First-principles data

r2SCAN+rVV10//rev-vdW-DF2 gives the surface reaction between Al(CH3)2* and MoO2Cl2* giving Al(CH3)2Cl* and MoO2Cl* on molybdenum (111) (remark: the same calculation in rev-vdW-DF2 missed its lab check; a lower minimum lies just before the saddle; the top lies below the separated reactants or products) a reaction barrier referenced to the separately adsorbed reactants of -0.07 eV.
rev-vdW-DF2 predicts that the reaction hfac* + O* → CF3C(O)CC(CF3)O* + OH* on Ru(0001) (hfac: hexafluoroacetylacetonate) (remark: this method missed its lab check; a much lower path may exist) has a reaction barrier referenced to the separately adsorbed reactants of 1.93 eV.